Calculated properties

Crystal & Theory & Remark & Energy relative to the R3m structure [meV/atom] \\
\hline
3C-SiC & DFT-r2SCAN & doubtful: it includes the strain energy of another functional's geometry & 0.06 \\